Computed values

## Ba₂FeMoO₆ (space group I4/mmm), double counting: following, kelvin: 600
PBEsol+DMFT at 600 K results
share of the density of states projected onto magnetic ions at the poorer edge of that gap: 6 %

## Sr₂MgMn₂Bi₂O₂ (space group I4/mmm), double counting: following, kelvin: 600
PBEsol+DMFT at 600 K results
share of the density of states projected onto magnetic ions at the poorer edge of that gap: 16 %

## La₂V₂O₃S₂ (space group I4/mmm), double counting: following, kelvin: 600
PBEsol+DMFT at 600 K results
share of the density of states projected onto magnetic ions at the poorer edge of that gap: 79 %

## LiMnRuBr₆ (space group P312), double counting: following, kelvin: 600
PBEsol+DMFT at 600 K results
share of the density of states projected onto magnetic ions at the poorer edge of that gap: 75 %

## Mn2MoO4 (space group Fd-3m), double counting: following, kelvin: 600
PBEsol+DMFT at 600 K results
share of the density of states projected onto magnetic ions at the poorer edge of that gap: 69 %

## Ba₂Mn₃Sb₂O₂ (space group I4/mmm), double counting: following, kelvin: 600
PBEsol+DMFT at 600 K results
share of the density of states projected onto magnetic ions at the poorer edge of that gap: 40 %

## Na₂NiGaO₄ (space group P1̄), double counting: following, kelvin: 600
PBEsol+DMFT at 600 K results
share of the density of states projected onto magnetic ions at the poorer edge of that gap: 45 %

## BaCoWO₆ (space group P312), double counting: following, kelvin: 600
PBEsol+DMFT at 600 K results
share of the density of states projected onto magnetic ions at the poorer edge of that gap: 74 %

## FeTi₂VO₇ (space group P2₁/c)
PBEsol+DMFT at 600 K results
share of the density of states projected onto magnetic ions at the poorer edge of that gap: 68 %

## SrCu₂O₃ (space group Cmmm), double counting: following, kelvin: 600
PBEsol+DMFT at 600 K results
share of the density of states projected onto magnetic ions at the poorer edge of that gap: 63 %

## TmCrO₄ (space group I4₁/amd), double counting: following, kelvin: 600
PBEsol+DMFT at 600 K results
remark: 4f levels left out
share of the density of states projected onto magnetic ions at the poorer edge of that gap: 0.0 %

## FeNbO4 (space group C2/m)
PBEsol+DMFT at 600 K results
share of the density of states projected onto magnetic ions at the poorer edge of that gap: 1 %

## Li₂FeSe₂ (space group Ibam), double counting: following, kelvin: 600
PBEsol+DMFT at 600 K results
share of the density of states projected onto magnetic ions at the poorer edge of that gap: 79 %

## Cs₂Ag₂CrSe₄ (space group Ibam), double counting: following, kelvin: 600
PBEsol+DMFT at 600 K results
share of the density of states projected onto magnetic ions at the poorer edge of that gap: 0.0 %

## Mn₄O₇ (space group P1̄)
PBEsol+DMFT at 600 K results
share of the density of states projected onto magnetic ions at the poorer edge of that gap: 39 %

## BaLaMnMoO₆ (space group R3), double counting: following, kelvin: 600
PBEsol+DMFT at 600 K results
share of the density of states projected onto magnetic ions at the poorer edge of that gap: 0.0 %

## Ag₂MnI₄ (space group I4̄2m)
PBEsol+DMFT at 600 K results
share of the density of states projected onto magnetic ions at the poorer edge of that gap: 4 %

## KLaTcO4 (space group C2/m)
PBEsol+DMFT at 600 K results
share of the density of states projected onto magnetic ions at the poorer edge of that gap: 68 %

## Na₂NiS₂ (space group Ibam), double counting: following, kelvin: 600
PBEsol+DMFT at 600 K results
share of the density of states projected onto magnetic ions at the poorer edge of that gap: 0.0 %

## Sr2NiWO6 (space group I4/m)
PBEsol+DMFT at 600 K results
share of the density of states projected onto magnetic ions at the poorer edge of that gap: 4 %

## NiCr2O4 (space group Imma)
PBEsol+DMFT at 600 K results
share of the density of states projected onto magnetic ions at the poorer edge of that gap: 68 %

## BaCaFe₄O₈ (space group P3̄1m)
PBEsol+DMFT at 600 K results
share of the density of states projected onto magnetic ions at the poorer edge of that gap: 67 %

## MnTiBr5 (space group C2/m), double counting: following, kelvin: 600
PBEsol+DMFT at 600 K results
share of the density of states projected onto magnetic ions at the poorer edge of that gap: 87 %